Relaxed structures from a DFT study of SiH2Cl adsorbed on Si-terminated NiSi2(111) precovered with 15.6 Ni per nm²

They can include metastable forms and reference structures, such as a clean host or a free molecule. Learned potentials proposed many of the starting structures, and made any amorphous part.

A slab (ClH2Ni54Si73), relaxed in rev-vdW-DF2 with the first 54 atoms held:
130
Lattice="11.5344 0 0 -5.7672 9.9891 0 0 0 27.5" pbc="T T F"
Si 0 2.22 6
Si 3.845 2.22 6
Si 7.69 2.22 6
Si -1.922 5.55 6
Si 1.922 5.55 6
Si 5.767 5.55 6
Si -3.845 8.879 6
Si 0 8.879 6
Si 3.845 8.879 6
Ni 1.922 1.11 6.785
Ni 5.767 1.11 6.785
Ni 9.612 1.11 6.785
Ni 0 4.44 6.785
Ni 3.845 4.44 6.785
Ni 7.69 4.44 6.785
Ni -1.922 7.769 6.785
Ni 1.922 7.769 6.785
Ni 5.767 7.769 6.785
Si 0 0 7.57
Si 3.845 0 7.57
Si 7.69 0 7.57
Si -1.922 3.33 7.57
Si 1.922 3.33 7.57
Si 5.767 3.33 7.57
Si -3.845 6.659 7.57
Si 0 6.659 7.57
Si 3.845 6.659 7.57
Si 1.922 1.11 9.139
Si 5.767 1.11 9.139
Si 9.612 1.11 9.139
Si 0 4.44 9.139
Si 3.845 4.44 9.139
Si 7.69 4.44 9.139
Si -1.922 7.769 9.139
Si 1.922 7.769 9.139
Si 5.767 7.769 9.139
Ni 0 0 9.924
Ni 3.845 0 9.924
Ni 7.69 0 9.924
Ni -1.922 3.33 9.924
Ni 1.922 3.33 9.924
Ni 5.767 3.33 9.924
Ni -3.845 6.659 9.924
Ni 0 6.659 9.924
Ni 3.845 6.659 9.924
Si 0 2.22 10.709
Si 3.845 2.22 10.709
Si 7.69 2.22 10.709
Si -1.922 5.55 10.709
Si 1.922 5.55 10.709
Si 5.767 5.55 10.709
Si -3.845 8.879 10.709
Si 0 8.879 10.709
Si 3.845 8.879 10.709
Si -1.909 3.325 12.284
Si 1.935 3.323 12.291
Si 5.782 3.323 12.293
Si 3.857 6.649 12.279
Si -3.83 6.651 12.284
Si 0.01 6.65 12.285
Si -5.752 9.984 12.281
Si -1.909 9.981 12.291
Si 1.931 9.984 12.278
Ni 0.009 2.214 13.042
Ni 3.857 2.211 13.046
Ni 7.711 2.211 13.041
Ni -1.912 5.541 13.038
Ni 1.937 5.546 13.042
Ni 5.781 5.551 13.041
Ni -3.835 8.867 13.041
Ni 0.017 8.87 13.041
Ni 3.854 8.871 13.028
Si 1.929 1.099 13.928
Si 5.785 1.105 13.927
Si 9.628 1.106 13.942
Si 0.008 4.44 13.924
Si 3.863 4.435 13.928
Si 7.703 4.434 13.926
Si -1.907 7.754 13.923
Si 1.925 7.757 13.944
Si 5.783 7.764 13.943
Si 3.841 8.862 15.32
Si 0.009 2.237 15.387
Si 3.852 2.208 15.402
Si 7.721 2.22 15.389
Si -1.921 5.533 15.407
Si 1.935 5.527 15.386
Si 5.797 5.554 15.389
Si -3.811 8.852 15.387
Si 0.001 8.876 15.385
Ni 1.914 1.083 16.167
Ni 5.804 1.108 16.168
Ni 9.646 1.075 16.205
Ni 0.008 4.447 16.168
Ni 3.882 4.44 16.169
Ni 7.704 4.426 16.169
Ni -1.892 7.738 16.166
Ni 1.928 7.75 16.21
Ni 5.77 7.785 16.206
Ni 3.836 8.857 17.519
Ni -0.009 2.247 17.605
Ni 3.847 2.203 17.62
Ni 7.741 2.232 17.608
Ni -1.92 5.534 17.642
Ni 1.918 5.536 17.602
Ni 5.818 5.565 17.608
Ni -3.811 8.831 17.605
Ni 0 8.858 17.6
Si 0.047 0.008 17.828
Si 7.672 0.014 17.948
Si 3.864 6.609 17.955
Si 5.783 3.321 18.131
Si 1.939 3.317 18.229
Si 0.024 6.656 18.175
Si -1.909 9.983 18.225
Si -1.905 3.315 18.278
Si -3.834 6.655 18.274
Ni 1.903 1.081 18.705
Ni 5.797 1.103 18.709
Ni 0.02 4.439 18.739
Ni 3.869 4.442 18.709
Ni 7.691 4.424 18.745
Ni -1.899 7.763 18.738
Ni 9.633 1.027 18.825
Ni 1.992 7.795 18.811
Ni 5.72 7.806 18.827
Si 3.988 8.948 19.802
H 9.819 0.474 20.39
H 5.329 8.242 20.39
Cl 2.504 8.09 21.113

A slab (ClH2Ni54Si73), relaxed in rev-vdW-DF2 with the first 54 atoms held:
130
Lattice="11.5344 0 0 -5.7672 9.9891 0 0 0 27.5" pbc="T T F"
Si 0 2.22 6
Si 3.845 2.22 6
Si 7.69 2.22 6
Si -1.922 5.55 6
Si 1.922 5.55 6
Si 5.767 5.55 6
Si -3.845 8.879 6
Si 0 8.879 6
Si 3.845 8.879 6
Ni 1.922 1.11 6.785
Ni 5.767 1.11 6.785
Ni 9.612 1.11 6.785
Ni 0 4.44 6.785
Ni 3.845 4.44 6.785
Ni 7.69 4.44 6.785
Ni -1.922 7.769 6.785
Ni 1.922 7.769 6.785
Ni 5.767 7.769 6.785
Si 0 0 7.57
Si 3.845 0 7.57
Si 7.69 0 7.57
Si -1.922 3.33 7.57
Si 1.922 3.33 7.57
Si 5.767 3.33 7.57
Si -3.845 6.659 7.57
Si 0 6.659 7.57
Si 3.845 6.659 7.57
Si 1.922 1.11 9.139
Si 5.767 1.11 9.139
Si 9.612 1.11 9.139
Si 0 4.44 9.139
Si 3.845 4.44 9.139
Si 7.69 4.44 9.139
Si -1.922 7.769 9.139
Si 1.922 7.769 9.139
Si 5.767 7.769 9.139
Ni 0 0 9.924
Ni 3.845 0 9.924
Ni 7.69 0 9.924
Ni -1.922 3.33 9.924
Ni 1.922 3.33 9.924
Ni 5.767 3.33 9.924
Ni -3.845 6.659 9.924
Ni 0 6.659 9.924
Ni 3.845 6.659 9.924
Si 0 2.22 10.709
Si 3.845 2.22 10.709
Si 7.69 2.22 10.709
Si -1.922 5.55 10.709
Si 1.922 5.55 10.709
Si 5.767 5.55 10.709
Si -3.845 8.879 10.709
Si 0 8.879 10.709
Si 3.845 8.879 10.709
Si -1.909 3.323 12.283
Si 1.933 3.323 12.283
Si 5.779 3.324 12.283
Si -3.831 6.651 12.295
Si 0.012 6.651 12.283
Si 3.859 6.651 12.284
Si -5.753 9.981 12.284
Si -1.912 9.981 12.283
Si 1.937 9.981 12.289
Ni 0.012 2.212 13.039
Ni 3.858 2.212 13.039
Ni 7.702 2.222 13.035
Ni -1.899 5.536 13.046
Ni 1.935 5.543 13.039
Ni 5.772 5.537 13.046
Ni -3.832 8.881 13.046
Ni 0.004 8.867 13.035
Ni 3.868 8.866 13.038
Si 1.933 1.108 13.945
Si 5.795 1.093 13.906
Si 9.608 1.094 13.908
Si 0.02 4.428 13.947
Si 3.852 4.431 13.945
Si 7.702 4.446 13.931
Si -1.921 7.755 13.931
Si 1.934 7.78 13.908
Si 5.794 7.754 13.936
Si -0.038 2.183 15.361
Si 3.914 2.179 15.361
Si 7.704 2.251 15.388
Si -1.899 5.536 15.401
Si 5.762 5.531 15.406
Si 1.934 5.601 15.361
Si 3.899 8.848 15.395
Si -3.832 8.892 15.406
Si -0.02 8.851 15.388
Ni 5.834 1.071 16.148
Ni 9.581 1.068 16.15
Ni 1.943 7.817 16.15
Ni 1.943 1.144 16.202
Ni 0.046 4.412 16.207
Ni 3.826 4.404 16.202
Ni 7.705 4.472 16.177
Ni -1.943 7.739 16.177
Ni 5.824 7.736 16.184
Si 1.936 3.322 17.384
Ni -0.039 2.167 17.56
Ni 3.915 2.179 17.56
Ni 7.703 2.248 17.607
Ni -1.847 5.506 17.63
Ni 5.724 5.506 17.636
Ni 1.948 5.61 17.56
Ni -3.829 8.938 17.636
Ni -0.018 8.853 17.607
Ni 3.889 8.853 17.62
Si -3.824 6.647 18.044
Si 1.94 9.979 18.033
Si -1.886 3.327 18.237
Si 0.02 6.629 18.238
Si 5.771 3.324 18.27
Si 3.861 6.643 18.275
Si -5.745 9.983 18.276
Si -1.916 9.988 18.269
Ni 5.805 1.087 18.705
Ni 9.605 1.097 18.709
Ni 7.709 4.453 18.718
Ni -1.925 7.745 18.718
Ni 5.809 7.745 18.727
Ni 1.93 7.781 18.709
Ni 1.937 1.224 18.817
Ni 0.187 4.331 18.801
Ni 3.753 4.369 18.818
Si 2.047 3.257 19.834
H 2.101 1.72 20.387
H 3.404 3.979 20.387
Cl 0.562 4.113 21.156
